First-principles data

* cubic ZnIr2Te4 in Fd-3m, cubic: PET-OMAD-S (machine-learned potential) bulk modulus 76 GPa
* hexagonal La2AuCuGe2 in P-6m2, hexagonal: DFT-HSE06 E_f -0.86 eV atom⁻¹